First-principles data

At the r2SCAN meta-GGA level, Al₃MgGeN₅ (Pc) shows a theoretical density of 3.77 g/cc, an energy above the convex hull of competing phases of 8 meV/atom and a cohesive energy per atom of 5.30 eV atom⁻¹.
At the r2SCAN meta-GGA level, CrPtO₄ (I4₁md) shows a formation energy of -1.4 eV atom⁻¹.
According to r2SCAN meta-GGA, Tc₄TaZr₂C₃ (I4/mmm) has a shear modulus G of 133 GPa and a Young's modulus of elasticity of 344 GPa.
According to HSE06 hybrid DFT, Cu₂YO₄ (C2/c) has a computed lowest direct bandgap of 2.16 eV and a theoretical density of 6.13 g/cc.
According to r2SCAN+rVV10, Cu3AsP (P-3m1) has a formation energy of 0.0 eV atom⁻¹.
At the r2SCAN+rVV10 level, tricopper arsenide (Cu₃As) (P6₃/mmc) (no spin) shows a formation energy of 0.1 eV atom⁻¹. Measurements on Cu3As (phase not stated) find a formation enthalpy of -11.7 kJ/mol (298 K).
According to r2SCAN meta-GGA, CrInF₆(10-14) (R-3) has a surface energy per unit area of 1.1 J/m2.
According to r2SCAN meta-GGA, Hf3MoN6 (Pnma) has a theoretical density of 8.92 g/cc, an energy above the convex hull of competing phases of 69 meV/atom and a cohesive energy per atom of 6.72 eV atom⁻¹.